First-principles data

When Al4Si4C7 in R-3m is calculated with r2SCAN, the density is 3.10 g/cm³, the energy above competing phases is 75 meV/atom and the cohesive energy is 5.94 eV/atom.